Relaxed structures from a DFT study of HCOOH adsorbed on Ir(100)

They can include metastable forms and reference structures, such as a clean host or a free molecule. Learned potentials proposed many of the starting structures, and made any amorphous part.

A slab (CH2Ir80O2), relaxed in rev-vdW-DF2 with the first 48 atoms held:
85
Lattice="10.9144 0 0 0 10.9144 0 0 0 25" pbc="T T F"
Ir 0 0 6
Ir 2.729 0 6
Ir 5.457 0 6
Ir 8.186 0 6
Ir 0 2.729 6
Ir 2.729 2.729 6
Ir 5.457 2.729 6
Ir 8.186 2.729 6
Ir 0 5.457 6
Ir 2.729 5.457 6
Ir 5.457 5.457 6
Ir 8.186 5.457 6
Ir 0 8.186 6
Ir 2.729 8.186 6
Ir 5.457 8.186 6
Ir 8.186 8.186 6
Ir 1.364 1.364 7.929
Ir 4.093 1.364 7.929
Ir 6.822 1.364 7.929
Ir 9.55 1.364 7.929
Ir 1.364 4.093 7.929
Ir 4.093 4.093 7.929
Ir 6.822 4.093 7.929
Ir 9.55 4.093 7.929
Ir 1.364 6.822 7.929
Ir 4.093 6.822 7.929
Ir 6.822 6.822 7.929
Ir 9.55 6.822 7.929
Ir 1.364 9.55 7.929
Ir 4.093 9.55 7.929
Ir 6.822 9.55 7.929
Ir 9.55 9.55 7.929
Ir 0 0 9.859
Ir 2.729 0 9.859
Ir 5.457 0 9.859
Ir 8.186 0 9.859
Ir 0 2.729 9.859
Ir 2.729 2.729 9.859
Ir 5.457 2.729 9.859
Ir 8.186 2.729 9.859
Ir 0 5.457 9.859
Ir 2.729 5.457 9.859
Ir 5.457 5.457 9.859
Ir 8.186 5.457 9.859
Ir 0 8.186 9.859
Ir 2.729 8.186 9.859
Ir 5.457 8.186 9.859
Ir 8.186 8.186 9.859
Ir 1.367 1.362 11.81
Ir 4.091 1.367 11.817
Ir 6.818 1.372 11.812
Ir 9.547 1.366 11.809
Ir 1.358 4.102 11.826
Ir 4.096 4.091 11.813
Ir 6.823 4.092 11.819
Ir 9.55 4.099 11.818
Ir 1.37 6.82 11.822
Ir 4.098 6.819 11.813
Ir 6.829 6.815 11.827
Ir 9.553 6.829 11.829
Ir 1.344 9.533 11.841
Ir 6.827 9.543 11.815
Ir 9.543 9.54 11.828
Ir 4.085 9.558 11.807
Ir 2.729 0.002 13.64
Ir 5.453 0.004 13.636
Ir 8.177 0.034 13.633
Ir 10.91 0.015 13.64
Ir 0.003 2.704 13.634
Ir 2.734 2.725 13.638
Ir 5.458 2.733 13.638
Ir 8.185 2.734 13.641
Ir 2.753 5.451 13.635
Ir 5.469 5.46 13.646
Ir 2.739 8.183 13.638
Ir 5.435 8.191 13.628
Ir 0.04 5.377 13.678
Ir 8.221 5.483 13.723
Ir 0.008 8.221 13.7
Ir 8.119 8.275 13.685
O 10.433 6.682 15.253
C 9.103 6.326 15.45
O 8.412 7.572 15.793
H 7.499 7.338 16.07
H 9.032 5.636 16.311

A slab (CH2Ir80O2), relaxed in rev-vdW-DF2 with the first 48 atoms held:
85
Lattice="10.9144 0 0 0 10.9144 0 0 0 25" pbc="T T F"
Ir 0 0 6
Ir 2.729 0 6
Ir 5.457 0 6
Ir 8.186 0 6
Ir 0 2.729 6
Ir 2.729 2.729 6
Ir 5.457 2.729 6
Ir 8.186 2.729 6
Ir 0 5.457 6
Ir 2.729 5.457 6
Ir 5.457 5.457 6
Ir 8.186 5.457 6
Ir 0 8.186 6
Ir 2.729 8.186 6
Ir 5.457 8.186 6
Ir 8.186 8.186 6
Ir 1.364 1.364 7.929
Ir 4.093 1.364 7.929
Ir 6.822 1.364 7.929
Ir 9.55 1.364 7.929
Ir 1.364 4.093 7.929
Ir 4.093 4.093 7.929
Ir 6.822 4.093 7.929
Ir 9.55 4.093 7.929
Ir 1.364 6.822 7.929
Ir 4.093 6.822 7.929
Ir 6.822 6.822 7.929
Ir 9.55 6.822 7.929
Ir 1.364 9.55 7.929
Ir 4.093 9.55 7.929
Ir 6.822 9.55 7.929
Ir 9.55 9.55 7.929
Ir 0 0 9.859
Ir 2.729 0 9.859
Ir 5.457 0 9.859
Ir 8.186 0 9.859
Ir 0 2.729 9.859
Ir 2.729 2.729 9.859
Ir 5.457 2.729 9.859
Ir 8.186 2.729 9.859
Ir 0 5.457 9.859
Ir 2.729 5.457 9.859
Ir 5.457 5.457 9.859
Ir 8.186 5.457 9.859
Ir 0 8.186 9.859
Ir 2.729 8.186 9.859
Ir 5.457 8.186 9.859
Ir 8.186 8.186 9.859
Ir 1.357 1.374 11.836
Ir 4.091 1.361 11.815
Ir 6.824 1.362 11.815
Ir 9.561 1.378 11.834
Ir 1.356 4.085 11.836
Ir 4.091 4.095 11.816
Ir 6.824 4.096 11.815
Ir 9.559 4.087 11.835
Ir 1.367 6.82 11.815
Ir 4.096 6.825 11.817
Ir 6.82 6.825 11.818
Ir 9.547 6.821 11.814
Ir 4.095 9.549 11.819
Ir 6.819 9.548 11.818
Ir 1.369 9.551 11.814
Ir 9.547 9.553 11.814
Ir 2.729 -0.001 13.641
Ir 5.459 0.001 13.64
Ir 8.189 0.002 13.639
Ir 2.756 2.728 13.635
Ir 5.458 2.729 13.633
Ir 8.161 2.73 13.636
Ir -0.001 5.486 13.634
Ir 2.729 5.458 13.639
Ir 5.457 5.457 13.64
Ir 8.185 5.459 13.64
Ir 0 8.188 13.633
Ir 2.729 8.186 13.64
Ir 5.458 8.186 13.639
Ir 8.186 8.187 13.64
Ir 10.909 10.893 13.635
Ir 10.906 2.719 13.742
H 9.709 0.933 15.634
O 0.144 2.945 15.859
O 9.819 1.183 16.618
C 10.547 2.25 16.754
H 10.708 2.541 17.803

A slab (CH2Ir80O2), relaxed in rev-vdW-DF2 with the first 48 atoms held:
85
Lattice="10.9144 0 0 0 10.9144 0 0 0 25" pbc="T T F"
Ir 0 0 6
Ir 2.729 0 6
Ir 5.457 0 6
Ir 8.186 0 6
Ir 0 2.729 6
Ir 2.729 2.729 6
Ir 5.457 2.729 6
Ir 8.186 2.729 6
Ir 0 5.457 6
Ir 2.729 5.457 6
Ir 5.457 5.457 6
Ir 8.186 5.457 6
Ir 0 8.186 6
Ir 2.729 8.186 6
Ir 5.457 8.186 6
Ir 8.186 8.186 6
Ir 1.364 1.364 7.929
Ir 4.093 1.364 7.929
Ir 6.822 1.364 7.929
Ir 9.55 1.364 7.929
Ir 1.364 4.093 7.929
Ir 4.093 4.093 7.929
Ir 6.822 4.093 7.929
Ir 9.55 4.093 7.929
Ir 1.364 6.822 7.929
Ir 4.093 6.822 7.929
Ir 6.822 6.822 7.929
Ir 9.55 6.822 7.929
Ir 1.364 9.55 7.929
Ir 4.093 9.55 7.929
Ir 6.822 9.55 7.929
Ir 9.55 9.55 7.929
Ir 0 0 9.859
Ir 2.729 0 9.859
Ir 5.457 0 9.859
Ir 8.186 0 9.859
Ir 0 2.729 9.859
Ir 2.729 2.729 9.859
Ir 5.457 2.729 9.859
Ir 8.186 2.729 9.859
Ir 0 5.457 9.859
Ir 2.729 5.457 9.859
Ir 5.457 5.457 9.859
Ir 8.186 5.457 9.859
Ir 0 8.186 9.859
Ir 2.729 8.186 9.859
Ir 5.457 8.186 9.859
Ir 8.186 8.186 9.859
Ir 1.363 1.366 11.823
Ir 4.091 1.366 11.811
Ir 6.825 1.373 11.824
Ir 9.542 1.362 11.824
Ir 1.374 4.103 11.811
Ir 4.1 4.096 11.814
Ir 6.843 4.074 11.844
Ir 9.553 4.093 11.823
Ir 1.366 6.829 11.814
Ir 4.092 6.821 11.817
Ir 6.815 6.81 11.81
Ir 9.55 6.822 11.812
Ir 4.08 9.544 11.811
Ir 6.814 9.543 11.8
Ir 1.346 9.57 11.849
Ir 9.568 9.56 11.836
Ir 2.75 0.002 13.642
Ir 2.731 2.733 13.636
Ir 5.436 2.727 13.643
Ir 0.004 5.46 13.637
Ir 2.729 5.458 13.638
Ir 5.456 5.458 13.641
Ir 8.187 5.478 13.64
Ir -0.001 8.161 13.648
Ir 2.729 8.183 13.64
Ir 5.456 8.186 13.635
Ir 8.179 8.177 13.631
Ir 5.446 10.909 13.633
Ir 8.138 10.874 13.614
Ir 0.003 2.732 13.68
Ir 8.156 2.735 13.711
Ir 10.899 10.905 13.723
O 10.557 0.686 15.637
C 10.398 2.015 15.574
O 8.935 2.381 15.749
H 8.502 1.575 16.111
H 0.007 2.564 16.377

A slab (CH2Ir80O2), relaxed in rev-vdW-DF2 with the first 48 atoms held:
85
Lattice="10.9144 0 0 0 10.9144 0 0 0 25" pbc="T T F"
Ir 0 0 6
Ir 2.729 0 6
Ir 5.457 0 6
Ir 8.186 0 6
Ir 0 2.729 6
Ir 2.729 2.729 6
Ir 5.457 2.729 6
Ir 8.186 2.729 6
Ir 0 5.457 6
Ir 2.729 5.457 6
Ir 5.457 5.457 6
Ir 8.186 5.457 6
Ir 0 8.186 6
Ir 2.729 8.186 6
Ir 5.457 8.186 6
Ir 8.186 8.186 6
Ir 1.364 1.364 7.929
Ir 4.093 1.364 7.929
Ir 6.822 1.364 7.929
Ir 9.55 1.364 7.929
Ir 1.364 4.093 7.929
Ir 4.093 4.093 7.929
Ir 6.822 4.093 7.929
Ir 9.55 4.093 7.929
Ir 1.364 6.822 7.929
Ir 4.093 6.822 7.929
Ir 6.822 6.822 7.929
Ir 9.55 6.822 7.929
Ir 1.364 9.55 7.929
Ir 4.093 9.55 7.929
Ir 6.822 9.55 7.929
Ir 9.55 9.55 7.929
Ir 0 0 9.859
Ir 2.729 0 9.859
Ir 5.457 0 9.859
Ir 8.186 0 9.859
Ir 0 2.729 9.859
Ir 2.729 2.729 9.859
Ir 5.457 2.729 9.859
Ir 8.186 2.729 9.859
Ir 0 5.457 9.859
Ir 2.729 5.457 9.859
Ir 5.457 5.457 9.859
Ir 8.186 5.457 9.859
Ir 0 8.186 9.859
Ir 2.729 8.186 9.859
Ir 5.457 8.186 9.859
Ir 8.186 8.186 9.859
Ir 1.373 1.358 11.835
Ir 4.085 1.356 11.836
Ir 6.82 1.367 11.815
Ir 9.55 1.37 11.814
Ir 1.361 4.091 11.816
Ir 4.095 4.091 11.816
Ir 6.825 4.096 11.817
Ir 9.549 4.095 11.819
Ir 1.362 6.824 11.815
Ir 4.096 6.824 11.815
Ir 6.824 6.82 11.818
Ir 9.548 6.819 11.818
Ir 6.82 9.547 11.814
Ir 9.553 9.547 11.814
Ir 1.377 9.561 11.834
Ir 4.086 9.559 11.836
Ir 5.486 -0.001 13.634
Ir 8.188 0 13.633
Ir 5.458 2.729 13.639
Ir 8.186 2.729 13.64
Ir 10.913 2.729 13.641
Ir 2.728 2.756 13.635
Ir 0.001 5.459 13.64
Ir 2.729 5.459 13.633
Ir 5.457 5.458 13.639
Ir 8.186 5.458 13.639
Ir 0.002 8.19 13.639
Ir 2.73 8.161 13.637
Ir 5.459 8.185 13.64
Ir 8.186 8.186 13.64
Ir 10.893 10.909 13.634
Ir 2.719 10.906 13.743
H 0.898 9.747 15.635
O 2.936 0.145 15.86
O 1.15 9.855 16.619
C 2.229 10.565 16.755
H 2.519 10.727 17.804

A slab (CH2Ir80O2), relaxed in rev-vdW-DF2 with the first 48 atoms held:
85
Lattice="10.9144 0 0 0 10.9144 0 0 0 25" pbc="T T F"
Ir 0 0 6
Ir 2.729 0 6
Ir 5.457 0 6
Ir 8.186 0 6
Ir 0 2.729 6
Ir 2.729 2.729 6
Ir 5.457 2.729 6
Ir 8.186 2.729 6
Ir 0 5.457 6
Ir 2.729 5.457 6
Ir 5.457 5.457 6
Ir 8.186 5.457 6
Ir 0 8.186 6
Ir 2.729 8.186 6
Ir 5.457 8.186 6
Ir 8.186 8.186 6
Ir 1.364 1.364 7.929
Ir 4.093 1.364 7.929
Ir 6.822 1.364 7.929
Ir 9.55 1.364 7.929
Ir 1.364 4.093 7.929
Ir 4.093 4.093 7.929
Ir 6.822 4.093 7.929
Ir 9.55 4.093 7.929
Ir 1.364 6.822 7.929
Ir 4.093 6.822 7.929
Ir 6.822 6.822 7.929
Ir 9.55 6.822 7.929
Ir 1.364 9.55 7.929
Ir 4.093 9.55 7.929
Ir 6.822 9.55 7.929
Ir 9.55 9.55 7.929
Ir 0 0 9.859
Ir 2.729 0 9.859
Ir 5.457 0 9.859
Ir 8.186 0 9.859
Ir 0 2.729 9.859
Ir 2.729 2.729 9.859
Ir 5.457 2.729 9.859
Ir 8.186 2.729 9.859
Ir 0 5.457 9.859
Ir 2.729 5.457 9.859
Ir 5.457 5.457 9.859
Ir 8.186 5.457 9.859
Ir 0 8.186 9.859
Ir 2.729 8.186 9.859
Ir 5.457 8.186 9.859
Ir 8.186 8.186 9.859
Ir 1.363 1.369 11.813
Ir 4.093 1.368 11.816
Ir 6.827 1.352 11.811
Ir 9.551 1.362 11.818
Ir 1.366 4.098 11.828
Ir 4.083 4.096 11.823
Ir 6.831 4.085 11.799
Ir 9.562 4.09 11.817
Ir 1.373 6.819 11.822
Ir 4.102 6.822 11.825
Ir 6.823 6.824 11.815
Ir 9.554 6.819 11.813
Ir 1.37 9.545 11.823
Ir 6.8 9.529 11.848
Ir 4.093 9.556 11.823
Ir 9.544 9.552 11.814
Ir 2.722 0.022 13.633
Ir 5.453 0.009 13.643
Ir 8.185 0 13.641
Ir 10.911 0.004 13.639
Ir 0.005 2.73 13.638
Ir 2.731 2.735 13.647
Ir 5.464 2.718 13.629
Ir 8.188 2.726 13.634
Ir 5.514 5.406 13.612
Ir 8.201 5.448 13.632
Ir 0.003 5.458 13.647
Ir 8.196 8.179 13.643
Ir 10.894 8.185 13.635
Ir 2.797 5.499 13.733
Ir 2.643 8.226 13.678
Ir 5.49 8.16 13.72
O 3.968 7.768 15.224
C 3.561 6.424 15.535
H 4.427 5.877 15.948
H 1.778 6.858 16.14
O 2.579 6.414 16.497
